gaseous SO3⁺, doublet, cation of: sulfur trioxide / ωB97X-D3(BJ) / minimum S–O distance between central atom and ligand: 1.397 angstrom / maximum S–O distance (central atom to ligand): 1.488 angstrom / smallest oxygen–sulfur–oxygen angle: 114 ° / largest O–S–O bond angle: 133 °
gaseous SO2I2⁺, doublet, in loosely held pieces, cation of: diiododioxosulfur / ωB97X-D3(BJ) / minimum S-O distance: 1.425 angstrom / minimum S-I distance: 3.730 angstrom